Task: estimate the WC result for Y5Ge2O12 (C2/m).
Answer: DOS near E$_{F}$ (about ±0.4 eV) 0.646 states/eV per atom

Task: estimate the PBEsol result for ScTlF$_{6}$ (R$\bar{3}$, rhombohedral) ([0001] axis strained uniaxially by +2.4%).
Answer: ε$_{s}$ 8

Q: What does PBEsol give for Ti$_{2}$PbO$_{5}$ (C2, monoclinic)?
A: The hole effective mass (harmonic mean over directions) is 2.065 m_0.

Task: estimate the r2SCAN+D3(BJ)-ATM result for Nb$_{2}$SrO$_{6}$ (C2/m, monoclinic).
Answer: formation energy from the elements -3.1 eV/atom